1. Sc3BPb (Pm-3m, cubic), sheared by +4.5% between the [110] and [001] axes: r2SCAN electronic DOS in a window of about ±0.2 eV centered on the Fermi energy 0.218 states/eV per atom, ΔE vs. the undeformed cell 8.418 meV per atom, shearing stress 2.932 GPa
2. rhombohedral antimony, (0001) plane strained biaxially by +2.25%, remaining dimensions unchanged: WC (remark: doubtful) electronic DOS in a window of about ±0.2 eV centered on the Fermi energy 0.062 states/eV per atom